[ωB97X-D3(BJ)] gas-phase silylation Ni(tmeda)Cl2 + Si2H6 → Ni(tmeda)(SiH3)Cl + SiH3Cl, tmeda: tetramethylethylenediamine: new Ni–Si bond length in the first product = 2.22 Å, Ni–Si Mayer bond order in the first product (new bond) = 0.95, q_Ni (Hirshfeld, product 1) = -0.04 e, newly formed Si–Cl bond distance in product 2 = 2.05 Å, Mayer's bond order for the new silicon-chlorine bond in the second-listed product = 1.13, net charge on Si in the second product from Hirshfeld population analysis = 0.34 e